Simulation summary

Within r2SCAN on HSE06 geometries, the F$_\text{O}$–C$_\text{O}$ center in monoclinic HfO$_2$ (P2$_1$/c) (charge 0, spin 1/2, on the O site with 4 Hf at a mean 2.20 Å and the O site with 3 Hf at a mean 2.08 Å, about C1 symmetry, nucleus: F with 3 Hf at 2.10 to 2.34 Å, part of the defect, 2.63 Å from the atom with the most spin) (remark: this charge is never the stable one; in a test radical the isotropic part was over 25% off the all-electron value) is found to have a ¹⁹F isotropic hyperfine interaction A$_{iso}$ of -10.2 MHz and an anisotropic ¹⁹F hyperfine constant b (A∥ = a + 2b) of 4.73 MHz.
Within HSE06, the V$_\text{Si}$–F$_\text{O}$ center in α-quartz SiO$_2$ (charge 0, spin 1/2, about C1 symmetry, nucleus: F with 1 Si at 1.58 Å, part of the defect, 3.15 Å from the atom with the most spin) (remark: in a test radical the isotropic part was over 25% off the all-electron value) is found to have a ¹⁹F isotropic hyperfine interaction A$_{iso}$ of -1.45 MHz and an anisotropic ¹⁹F hyperfine constant b (A∥ = a + 2b) of 1.82 MHz.
The H$_\text{i}$–F$_\text{i}$ center in InGaZnO$_4$ (P2/m) (Ga and Zn ordered in rows, charge +1, spin 1/2, about C1 symmetry, nucleus: F with 2 Zn at 1.96 to 1.99 Å, 1 Ga at 2.02 Å and 1 H at 2.08 Å, part of the defect, 4.31 Å from the atom with the most spin) was studied in PBEsol on HSE06 geometries (remark: a lower, rearranged state exists; in a test radical the isotropic part was over 25% off the all-electron value), where its ¹⁹F isotropic hyperfine interaction A$_{iso}$ equals 19.9 MHz and its anisotropic ¹⁹F hyperfine constant b (A∥ = a + 2b) equals 34.5 MHz.
Within PBEsol on HSE06 geometries, a F$_\text{C}$ center in cubic diamond (C) (charge 0, spin 3/2, about C3v symmetry, nucleus: F with 1 C at 1.35 Å, part of the defect, 2.02 Å from the atom with the most spin) (remark: a state with opposed spins is lower; not HSE06's ground state; in a test radical the isotropic part was over 25% off the all-electron value) is found to have a ¹⁹F isotropic hyperfine interaction A$_{iso}$ of 962 MHz and an anisotropic ¹⁹F hyperfine constant b (A∥ = a + 2b) of -31.9 MHz.